Relaxed structures from a DFT study of interstitial Hf at the 30° Shockley partial in Si (Fd-3m)

They can include metastable forms and reference structures, such as a clean host or a free molecule. Learned potentials proposed many of the starting structures, and made any amorphous part.

The defect in the dipole's cell (HfSi576, charge +2), relaxed in r2SCAN:
577
Lattice="20.5541 -18.8822 0.9265 19.5229 18.8822 -0.7957 0 0 15.3992" pbc="T T T"
Si 11.998 9.026 -0.318
Si 27.568 9.824 -0.263
Si 16.5 5.888 -0.151
Si 25.376 6.679 -0.17
Si 25.361 9.027 -0.183
Si 14.236 9.808 -0.206
Si 14.268 12.175 -0.189
Si 16.548 3.532 -0.082
Si 23.216 3.536 -0.063
Si 23.168 5.888 -0.121
Si 18.724 6.668 -0.122
Si 18.709 9.025 -0.14
Si 20.931 9.808 -0.135
Si 20.943 12.164 -0.11
Si 16.509 12.952 -0.123
Si 23.161 12.951 -0.135
Si 16.567 15.31 -0.055
Si 23.197 15.306 -0.072
Si 21.011 2.742 -0.04
Si 18.809 16.107 -0.027
Si 12.379 -0.412 0.14
Si 18.908 -0.399 0.089
Si 14.55 0.389 0.07
Si 21.111 0.39 0.074
Si 12.423 -2.779 0.265
Si 25.736 -2.754 0.267
Hf 30.374 -0.934 0.304
Si 28.058 -6.675 0.408
Si 10.29 -6.035 0.434
Si 10.285 -3.727 0.434
Si 30.322 -5.951 0.517
Si 30.336 -3.569 0.467
Si 8.05 -6.726 0.554
Si 5.881 -2.773 0.667
Si 32.648 -2.713 0.762
Si 5.956 -0.392 0.844
Si 3.792 0.41 0.933
Si 39.562 -0.408 1.062
Si 32.834 -0.328 1.107
Si 37.375 0.404 1.103
Si 4.067 2.764 1.158
Si 6.335 3.528 1.24
Si 6.377 5.892 1.318
Si 33.118 3.591 1.419
Si 33.128 5.937 1.47
Si 8.626 6.642 1.519
Si 28.7 6.714 1.613
Si 28.69 9.054 1.632
Si 10.877 9.82 1.584
Si 9.188 -0.625 1.714
Si 10.951 2.693 1.68
Si 30.909 2.83 1.679
Si 13.137 5.878 1.681
Si 26.5 5.908 1.744
Si 15.36 9.03 1.733
Si 13.174 3.515 1.763
Si 26.531 3.556 1.798
Si 19.841 5.882 1.813
Si 15.367 6.667 1.758
Si 22.057 6.667 1.805
Si 22.038 9.019 1.787
Si 17.592 9.809 1.78
Si 24.253 9.803 1.752
Si 17.612 12.168 1.805
Si 24.256 12.151 1.773
Si 19.841 12.953 1.823
Si 17.676 2.744 1.866
Si 24.338 2.75 1.862
Si 19.892 3.528 1.874
Si 19.892 15.31 1.891
Si 22.117 16.107 1.877
Si 15.594 -0.401 2.044
Si 22.256 -0.402 1.995
Si 28.594 -0.313 2.028
Si 11.247 0.367 2.037
Si 17.798 0.392 2.01
Si 24.458 0.398 1.968
Si 17.974 -16.11 2.085
Si 20.199 -15.315 2.07
Si 20.244 -12.958 2.146
Si 20.17 -3.538 2.118
Si 15.724 -2.754 2.13
Si 22.386 -2.753 2.129
Si 15.82 -12.165 2.196
Si 22.475 -12.175 2.165
Si 15.819 -9.814 2.226
Si 22.488 -9.815 2.196
Si 18.036 -9.03 2.19
Si 24.723 -9.036 2.246
Si 18.011 -6.676 2.179
Si 24.708 -6.67 2.227
Si 13.571 -5.906 2.241
Si 20.229 -5.893 2.172
Si 13.527 -3.553 2.191
Si 26.905 -3.508 2.222
Si 11.389 -9.065 2.346
Si 26.944 -5.88 2.313
Si 9.172 -2.885 2.326
Si 29.148 -2.679 2.324
Si 29.199 -9.858 2.407
Si 11.376 -6.727 2.369
Si 30.837 0.579 2.428
Si 31.465 -6.681 2.495
Si 6.945 -5.957 2.498
Si 6.964 -3.619 2.542
Si 33.703 -5.901 2.646
Si 33.736 -3.53 2.725
Si 7.259 0.365 2.693
Si 36.006 -2.763 2.79
Si 2.724 -0.407 2.852
Si 0.536 0.401 2.9
Si 36.222 -0.402 2.985
Si 34.036 0.43 3.087
Si 7.48 2.705 3.148
Si 34.199 2.793 3.309
Si 32.032 6.714 3.42
Si 9.749 3.431 3.536
Si 9.754 5.822 3.478
Si 29.793 6.025 3.546
Si 11.997 9.024 3.539
Si 29.79 3.714 3.56
Si 11.989 6.643 3.579
Si 14.232 9.816 3.643
Si 27.584 9.808 3.585
Si 14.317 2.736 3.73
Si 27.638 2.813 3.735
Si 16.494 5.884 3.7
Si 23.179 5.886 3.728
Si 18.72 6.666 3.729
Si 25.388 6.68 3.679
Si 18.708 9.023 3.708
Si 25.368 9.029 3.666
Si 20.931 9.808 3.714
Si 14.256 12.188 3.665
Si 20.948 12.165 3.737
Si 16.497 12.959 3.727
Si 23.17 12.952 3.713
Si 21.021 2.743 3.809
Si 16.542 3.526 3.77
Si 23.227 3.533 3.787
Si 16.543 15.32 3.797
Si 23.219 15.309 3.773
Si 18.786 16.11 3.822
Si 18.948 -0.397 3.927
Si 25.503 -0.398 3.943
Si 21.15 0.391 3.915
Si 21.281 -16.114 3.988
Si 16.891 -15.309 4.034
Si 23.522 -15.321 4.016
Si 19.052 -2.75 4.033
Si 12.227 -0.43 4.046
Si 14.439 0.386 3.951
Si 27.661 0.46 3.995
Si 16.917 -12.953 4.105
Si 23.577 -12.962 4.092
Si 19.139 -12.17 4.079
Si 19.144 -9.814 4.111
Si 21.369 -9.033 4.117
Si 21.347 -6.676 4.105
Si 16.901 -5.893 4.105
Si 23.573 -5.897 4.137
Si 16.845 -3.541 4.055
Si 23.523 -3.541 4.071
Si 12.417 -2.775 4.122
Si 25.746 -2.743 4.122
Si 25.819 -12.189 4.16
Si 12.51 -9.835 4.241
Si 25.842 -9.822 4.184
Si 14.714 -9.031 4.161
Si 14.692 -6.681 4.154
Si 28.082 -9.045 4.303
Si 28.09 -6.664 4.26
Si 10.247 -5.916 4.29
Si 10.227 -3.555 4.297
Si 30.356 -3.462 4.303
Si 8.049 -6.727 4.405
Si 30.327 -5.852 4.365
Si 5.922 -2.793 4.509
Si 32.627 -2.726 4.649
Si 6.137 -0.431 4.63
Si 3.931 0.392 4.735
Si 30.889 0.6 4.847
Si 39.471 -0.403 4.925
Si 32.966 -0.399 5.013
Si 37.267 0.403 4.976
Si 4.087 2.755 4.996
Si 6.349 3.519 5.073
Si 6.386 5.887 5.158
Si 33.131 3.623 5.259
Si 33.139 5.959 5.326
Si 30.928 2.877 5.401
Si 8.631 6.643 5.363
Si 10.875 9.836 5.433
Si 10.923 2.679 5.545
Si 13.128 5.868 5.535
Si 28.698 6.719 5.512
Si 28.691 9.057 5.506
Si 13.158 3.5 5.617
Si 26.496 5.913 5.606
Si 15.36 6.662 5.607
Si 15.357 9.026 5.579
Si 22.038 9.018 5.635
Si 17.59 9.807 5.627
Si 24.253 9.799 5.601
Si 24.253 12.147 5.626
Si 17.613 12.167 5.647
Si 17.682 2.745 5.712
Si 24.334 2.75 5.725
Si 19.897 3.529 5.722
Si 26.525 3.564 5.666
Si 19.844 5.883 5.66
Si 22.06 6.665 5.651
Si 19.843 12.954 5.666
Si 19.895 15.311 5.728
Si 22.124 16.109 5.712
Si 28.963 -0.385 5.799
Si 17.826 0.393 5.833
Si 17.954 -16.115 5.945
Si 20.185 -15.319 5.926
Si 15.63 -0.401 5.851
Si 22.237 -0.403 5.87
Si 24.429 0.397 5.865
Si 20.235 -12.961 5.997
Si 15.828 -12.153 6.046
Si 22.465 -12.175 6.016
Si 22.484 -9.817 6.046
Si 18.039 -9.025 6.042
Si 18.012 -6.673 6.033
Si 20.229 -5.891 6.024
Si 13.533 -3.557 6.04
Si 20.173 -3.538 5.969
Si 15.73 -2.754 5.972
Si 22.389 -2.754 5.979
Si 11.092 0.347 5.986
Si 15.823 -9.804 6.077
Si 24.718 -9.039 6.097
Si 24.708 -6.677 6.076
Si 13.576 -5.909 6.083
Si 26.907 -3.524 6.078
Si 11.39 -9.069 6.172
Si 11.38 -6.732 6.17
Si 26.942 -5.89 6.155
Si 29.143 -2.719 6.155
Si 29.202 -9.856 6.253
Si 31.452 -6.664 6.325
Si 9.146 -2.876 6.302
Si 6.939 -5.961 6.352
Si 6.947 -3.624 6.42
Si 33.695 -5.899 6.511
Si 33.74 -3.532 6.586
Si 2.772 -0.403 6.638
Si 7.098 0.394 6.642
Si 36 -2.763 6.661
Si 0.575 0.401 6.694
Si 36.161 -0.4 6.906
Si 9.146 -0.623 6.957
Si 33.959 0.429 7.018
Si 7.451 2.724 7.017
Si 34.166 2.789 7.162
Si 9.747 5.829 7.331
Si 32.031 6.723 7.274
Si 9.734 3.441 7.391
Si 29.845 3.554 7.404
Si 29.832 5.914 7.398
Si 11.984 6.648 7.43
Si 11.996 9.028 7.383
Si 27.569 9.823 7.436
Si 16.499 5.89 7.547
Si 25.379 6.678 7.534
Si 25.363 9.026 7.519
Si 14.235 9.808 7.492
Si 14.266 12.175 7.508
Si 14.33 2.736 7.576
Si 27.657 2.772 7.577
Si 16.548 3.533 7.616
Si 23.22 3.534 7.641
Si 23.171 5.887 7.581
Si 18.724 6.669 7.576
Si 18.708 9.025 7.556
Si 20.931 9.808 7.562
Si 20.943 12.164 7.585
Si 16.507 12.952 7.573
Si 23.161 12.952 7.561
Si 16.57 15.31 7.639
Si 23.197 15.307 7.623
Si 27.82 0.426 7.709
Si 21.014 2.742 7.662
Si 18.81 16.107 7.669
Si 21.291 -16.115 7.828
Si 12.379 -0.412 7.84
Si 18.914 -0.398 7.79
Si 25.618 -0.402 7.763
Si 14.55 0.389 7.77
Si 21.119 0.389 7.778
Si 16.868 -15.312 7.89
Si 23.532 -15.325 7.854
Si 23.581 -12.965 7.934
Si 19.134 -12.172 7.932
Si 16.839 -3.537 7.906
Si 23.525 -3.54 7.921
Si 19.048 -2.75 7.883
Si 16.912 -12.956 7.958
Si 25.824 -12.196 8.003
Si 19.145 -9.816 7.962
Si 25.843 -9.828 8.03
Si 14.709 -9.031 8.013
Si 21.369 -9.033 7.968
Si 14.682 -6.682 8.007
Si 21.351 -6.677 7.954
Si 16.893 -5.891 7.957
Si 23.577 -5.897 7.984
Si 12.423 -2.779 7.965
Si 25.75 -2.75 7.965
Si 12.495 -9.814 8.095
Si 28.082 -9.047 8.15
Si 28.087 -6.667 8.106
Si 10.29 -6.037 8.133
Si 10.285 -3.728 8.134
Si 30.323 -5.846 8.21
Si 30.337 -3.457 8.155
Si 8.05 -6.727 8.253
Si 5.881 -2.774 8.363
Si 32.608 -2.72 8.509
Si 5.956 -0.392 8.534
Si 3.793 0.41 8.62
Si 39.563 -0.408 8.746
Si 37.376 0.402 8.787
Si 4.068 2.764 8.854
Si 6.335 3.529 8.938
Si 32.834 -0.381 8.952
Si 6.378 5.893 9.016
Si 33.123 3.614 9.13
Si 33.138 5.952 9.178
Si 8.627 6.645 9.217
Si 28.7 6.723 9.318
Si 28.69 9.06 9.335
Si 10.876 9.837 9.28
Si 9.185 -0.625 9.412
Si 10.95 2.693 9.379
Si 30.918 2.876 9.368
Si 13.137 5.879 9.38
Si 26.505 5.905 9.448
Si 15.361 9.028 9.43
Si 24.251 9.807 9.449
Si 13.173 3.516 9.463
Si 26.541 3.551 9.501
Si 19.84 5.884 9.511
Si 15.367 6.667 9.457
Si 22.056 6.668 9.504
Si 22.037 9.021 9.486
Si 17.593 9.808 9.478
Si 17.616 12.166 9.499
Si 24.254 12.154 9.47
Si 19.844 12.952 9.52
Si 17.675 2.745 9.565
Si 24.346 2.748 9.567
Si 19.891 3.53 9.573
Si 19.898 15.308 9.584
Si 22.122 16.107 9.572
Si 15.594 -0.4 9.743
Si 22.272 -0.401 9.698
Si 28.846 -0.38 9.694
Si 11.245 0.367 9.736
Si 17.797 0.393 9.708
Si 24.478 0.396 9.668
Si 17.972 -16.113 9.783
Si 20.197 -15.317 9.768
Si 20.242 -12.961 9.844
Si 20.174 -3.536 9.817
Si 15.725 -2.754 9.829
Si 22.391 -2.753 9.825
Si 15.827 -12.154 9.9
Si 22.472 -12.179 9.863
Si 15.823 -9.806 9.927
Si 22.485 -9.82 9.895
Si 18.039 -9.025 9.89
Si 24.718 -9.043 9.943
Si 18.014 -6.672 9.879
Si 24.704 -6.682 9.924
Si 13.571 -5.905 9.941
Si 20.231 -5.89 9.87
Si 13.527 -3.552 9.891
Si 26.899 -3.536 9.926
Si 30.915 0.607 9.947
Si 11.389 -9.063 10.049
Si 26.936 -5.897 10.002
Si 9.17 -2.885 10.024
Si 29.12 -2.71 10.007
Si 29.202 -9.855 10.102
Si 11.376 -6.726 10.07
Si 31.458 -6.662 10.163
Si 6.945 -5.958 10.197
Si 6.962 -3.619 10.241
Si 33.707 -5.91 10.349
Si 33.764 -3.548 10.406
Si 7.254 0.365 10.389
Si 36.029 -2.774 10.496
Si 2.738 -0.407 10.54
Si 0.555 0.402 10.581
Si 36.316 -0.42 10.703
Si 34.156 0.39 10.788
Si 7.479 2.705 10.847
Si 34.214 2.768 10.999
Si 32.034 6.719 11.124
Si 9.748 3.431 11.235
Si 9.753 5.823 11.176
Si 11.998 9.028 11.23
Si 29.803 3.724 11.257
Si 29.794 6.032 11.25
Si 11.988 6.646 11.279
Si 14.236 9.809 11.344
Si 27.583 9.81 11.288
Si 14.316 2.736 11.429
Si 27.659 2.8 11.435
Si 16.494 5.884 11.399
Si 23.178 5.888 11.427
Si 18.719 6.667 11.428
Si 25.385 6.688 11.372
Si 18.708 9.024 11.407
Si 25.366 9.035 11.363
Si 20.931 9.809 11.413
Si 14.266 12.177 11.358
Si 20.948 12.166 11.436
Si 16.508 12.95 11.427
Si 23.17 12.953 11.412
Si 21.019 2.745 11.507
Si 16.541 3.527 11.469
Si 23.225 3.534 11.484
Si 16.569 15.307 11.491
Si 23.218 15.31 11.472
Si 18.806 16.106 11.522
Si 18.947 -0.396 11.624
Si 25.531 -0.4 11.649
Si 21.147 0.392 11.608
Si 27.699 0.433 11.57
Si 21.285 -16.113 11.684
Si 16.896 -15.31 11.734
Si 23.525 -15.32 11.713
Si 19.052 -2.749 11.73
Si 12.225 -0.429 11.746
Si 14.437 0.386 11.65
Si 16.923 -12.954 11.804
Si 23.579 -12.962 11.79
Si 19.142 -12.17 11.779
Si 19.146 -9.814 11.811
Si 21.37 -9.034 11.816
Si 21.346 -6.677 11.804
Si 16.902 -5.892 11.805
Si 23.572 -5.9 11.833
Si 16.845 -3.54 11.754
Si 23.515 -3.544 11.773
Si 12.415 -2.775 11.822
Si 25.737 -2.748 11.806
Si 25.821 -12.189 11.858
Si 12.512 -9.832 11.944
Si 25.843 -9.822 11.882
Si 14.716 -9.027 11.862
Si 14.692 -6.679 11.854
Si 28.091 -6.664 11.949
Si 28.084 -9.045 11.999
Si 10.245 -5.914 11.991
Si 30.328 -5.842 12.047
Si 10.225 -3.553 11.997
Si 30.368 -3.447 11.984
Si 8.047 -6.725 12.107
Si 5.922 -2.792 12.208
Si 32.655 -2.733 12.323
Si 6.135 -0.43 12.331
Si 3.929 0.392 12.436
Si 31.012 0.621 12.415
Si 39.538 -0.41 12.622
Si 33.052 -0.414 12.693
Si 37.361 0.402 12.663
Si 4.087 2.756 12.695
Si 6.349 3.519 12.773
Si 6.386 5.888 12.858
Si 33.15 3.611 12.95
Si 33.147 5.95 13.023
Si 30.948 2.869 13.085
Si 8.632 6.643 13.063
Si 10.877 9.833 13.13
Si 10.922 2.68 13.244
Si 13.128 5.867 13.233
Si 28.698 6.716 13.215
Si 28.691 9.056 13.209
Si 13.158 3.5 13.317
Si 26.519 3.577 13.339
Si 26.491 5.923 13.295
Si 15.361 6.66 13.308
Si 22.058 6.667 13.349
Si 15.359 9.023 13.28
Si 22.037 9.019 13.335
Si 17.592 9.805 13.329
Si 24.251 9.801 13.3
Si 24.251 12.149 13.326
Si 29.026 -0.32 13.439
Si 17.68 2.746 13.411
Si 24.333 2.752 13.42
Si 19.895 3.53 13.42
Si 19.842 5.884 13.359
Si 17.617 12.164 13.35
Si 19.846 12.952 13.369
Si 19.901 15.309 13.433
Si 22.128 16.109 13.417
Si 15.629 -0.401 13.549
Si 17.824 0.394 13.53
Si 24.417 0.397 13.544
Si 17.972 -16.113 13.639
Si 20.196 -15.314 13.624
Si 22.227 -0.402 13.564
Si 20.241 -12.958 13.697
Si 15.833 -12.153 13.744
Si 22.47 -12.173 13.716
Si 22.485 -9.815 13.745
Si 18.04 -9.025 13.741
Si 18.011 -6.673 13.733
Si 20.228 -5.892 13.723
Si 13.533 -3.556 13.74
Si 20.168 -3.538 13.669
Si 15.729 -2.755 13.671
Si 22.382 -2.753 13.677
Si 11.09 0.348 13.686
Si 15.824 -9.805 13.777
Si 24.719 -9.039 13.794
Si 24.704 -6.677 13.774
Si 13.576 -5.909 13.784
Si 26.941 -5.895 13.843
Si 26.877 -3.528 13.776
Si 29.117 -2.737 13.823
Si 29.202 -9.855 13.949
Si 11.389 -9.067 13.872
Si 11.379 -6.73 13.87
Si 31.467 -6.66 13.996
Si 9.145 -2.874 14.003
Si 6.938 -5.959 14.053
Si 6.945 -3.622 14.121
Si 33.712 -5.905 14.205
Si 33.769 -3.536 14.247
Si 36.033 -2.766 14.349
Si 2.783 -0.404 14.349
Si 7.094 0.394 14.345
Si 0.59 0.4 14.409
Si 36.268 -0.412 14.573
Si 9.144 -0.622 14.659
Si 34.091 0.408 14.652
Si 7.45 2.724 14.718
Si 34.187 2.774 14.852
Si 9.747 5.829 15.031
Si 32.03 6.716 14.966
Si 9.733 3.44 15.092
Si 29.857 3.523 15.096
Si 29.835 5.895 15.096
Si 11.985 6.645 15.129
Si 14.33 2.736 15.275
Si 27.642 2.813 15.252
Si 27.726 0.475 15.377
Si 21.295 -16.114 15.53
Si 25.568 -0.417 15.45
Si 16.88 -15.312 15.586
Si 23.535 -15.324 15.556
Si 23.582 -12.964 15.635
Si 19.138 -12.171 15.631
Si 16.837 -3.539 15.606
Si 23.511 -3.542 15.622
Si 19.044 -2.751 15.583
Si 16.917 -12.956 15.655
Si 25.825 -12.198 15.704
Si 19.146 -9.815 15.662
Si 25.839 -9.828 15.731
Si 14.708 -9.035 15.712
Si 21.37 -9.033 15.668
Si 14.681 -6.684 15.707
Si 21.349 -6.677 15.654
Si 16.891 -5.892 15.656
Si 23.576 -5.897 15.684
Si 12.493 -9.819 15.792
Si 28.081 -9.058 15.851
